Calculated properties

Mn on Ga's site in InGaZnO4 (space group P2/m) (with its cations ordered, in its lowest form at each charge) was studied in HSE06 (remark: the supercell may bias an open shell's anisotropy; not checked against measurements), where its minimum principal component of the elastic dipole tensor, charge state +1, Fermi level at the valence band maximum (positive for expansion) equals -2.0 eV, its elastic dipole P_mid (intermediate eigenvalue, positive for outward expansion of the crystal), charge +1, E_F = VBM equals 0.7 eV and its P_max(q = +1, E_F = E_VBM), largest eigenvalue of the elastic dipole tensor (positive = expansion) equals 1.5 eV.

Within transition-state theory on rev-vdW-DF2//r2SCAN+rVV10, the reaction O-H* + Hf(NMe2)4 → O-Hf(NMe2)3* + HNMe2 (Hf(NMe2)4 = tetrakis(dimethylamido)hafnium) at a full inhibitor layer of benzotriazole (bound by benzotriazole + OH* → C6H4N3* + H2O; 2.1 per nm²), less one molecule per cell, on a-SiO2 with an OH site density of 4.1 sites/nm² (1.45 nm² slab cell, gas phase at 10 Pa) (remark: not checked against measurements; one patch of a glass that a learned potential made; the reference layer relaxed to a lower form; the slab has a lower form; with estimated vibrations) is found to have a log10[k(250 °C)/s⁻¹] for the adsorbed precursor state reacting of 9.2.

The reaction Si-CH3 + HF → Si-F + CH4 of one molecule with one Si-CH3 bond in low-k organosilicate glass (SiCOH) with a 2:3 CH3:Si ratio (Si27C18O45H54 supercell) (initial state with the molecule beside one typical 1.83 Å bond, which joins the target Si (neighbors: 3 O, 1 C) to the leaving C (neighbors: 3 H, 1 Si, angles to this bond 108°, 111° and 113°)) was studied in r2SCAN+rVV10 (remark: the glass is a bond-switching model), where its Bader charge on the attacked Si atom equals 3.15 e, its net Bader charge on the departing C equals -0.75 e, its Bader charge of the fluorine from the molecule equals -0.80 e and its Bader charge q(H) of the transferred atom equals 0.76 e.

Within r2SCAN+rVV10 with HSE06 band edges, Cu on W's site in 2H-WSe2 (space group P63/mmc) (in the growth that favours it most, with chemical potentials relative to the elements of -0.31 eV for Cu and -1.7 eV for W) (remark: an unsure finite-size correction; not checked against measurements) is found to have an E_f(q = -4, E_F = E_VBM) of 8.39 eV.

Within harmonic transition-state theory on r2SCAN+rVV10//rev-vdW-DF2, the bond-breaking step that turns adsorbed Ti(NH)Br3 into adsorbed TiNBr3 plus hydrogen adatom on N/Ti-terminated TiN(100) (remark: the same calculation in rev-vdW-DF2 missed its lab check on barriers) is found to have a log10(k_f/s⁻¹) at 200 °C of -3.1, a log10(k_f/s⁻¹) at 300 °C of -0.4, a log10(k_f/s⁻¹) at 400 °C of 1.6 and a log10 of the reverse rate constant in s⁻¹ at 300 °C, per site at unit coverages of 6.4.

Sb on S's site in free-standing monolayer 2H-WS2 was studied in HSE06 (remark: not checked against measurements), where its formation enthalpy of the neutral defect relative to solid Sb and α-S equals 2.88 eV.

The etch step (*Si)2SiF2 → the surface without it + SiF2(g) (SiF2 leaving; once the site has reacted with 1 F2) on (2×1)-reconstructed Si(100) carrying one F on every dimer atom (lateral cell area of 1.18 nm²) was studied in HSE06-D3(BJ)//r2SCAN+rVV10 (remark: r2SCAN+rVV10 missed its lab check on desorption), where its reaction energy including product desorption equals 3.28 eV and its ΔE_des of the gaseous product equals 0.50 eV.

Within B2GP-PLYP-D3(BJ)//ωB97X-D3(BJ), the gas-phase dissociative electron attachment e⁻ + Ti(C5Me5)(OMe) → Ti(C5Me5)⁻ + OCH3 (remark: not checked against measurements; a ground state's spin is unsure) is found to have a minimum energy thermochemically required for the reaction at 0 K of 4.65 eV.

Within r2SCAN+rVV10 on r2SCAN geometries, cleavage fracture on (001) planes in NiSi (space group Pnma) (MnP-type structure, axes b < a < c, cut between atomic planes 0.93 Å apart, with Si outermost on both sides, reconstructed in a cell of 5.11 × 6.69 Å) (remark: not checked against measurements) is found to have a work of cleavage into two relaxed surfaces with the energetically most favourable structure found at the r2SCAN level of 4.41 J m-2.

substitutional W on the Zr site in freestanding 1T-ZrSe2 monolayer was studied in r2SCAN+rVV10 (remark: such values missed their lab check), where its ε(-/0) − E_v equals 0.51 eV, its E_c − ε(-/0) equals 0.33 eV and its position of the 0/-1 defect transition level relative to E_vac equals -5.48 eV.

The reaction O-H* + Ru(tmm)(CO)3 → O-Ru(CO)3(tmm·H)* (Ru(tmm)(CO)3 = tricarbonyl(trimethylenemethane)ruthenium) at a full inhibitor layer of butanethiol (bound by BuSH + OH* → C4H9S* + H2O; 3.3 per nm²) on a-HfO2 with an OH site density of 6.7 sites/nm² (1.19 nm² slab cell, gas phase at 10 Pa) was studied in transition-state theory on r2SCAN+rVV10 (remark: not checked against measurements; from a constrained structure, not a true saddle; one patch of a glass that a learned potential made; the true top may be higher; with estimated vibrations), where its log10 of the first-order pre-exponential factor for reaction of the adsorbed species in s⁻¹ at 250 °C equals 11.9 and its log10[k(250 °C)/s⁻¹] for the adsorbed precursor state reacting equals -11.8.

Within rev-vdW-DF2//r2SCAN+rVV10, the reaction Ru(tmm)(CO)3 → Ru(tmm)(CO)2* + CO (Ru(tmm)(CO)3 = tricarbonyl(trimethylenemethane)ruthenium) on amorphous Al2O3 with 7.2 F per nm² (1.11 nm² cell) (remark: r2SCAN+rVV10 missed its lab check on barriers; one patch of a glass that a learned potential made; the slab has a lower form) is found to have an activation energy from the adsorbed state of 1.66 eV and an E_TS relative to the separated reactants of 0.69 eV.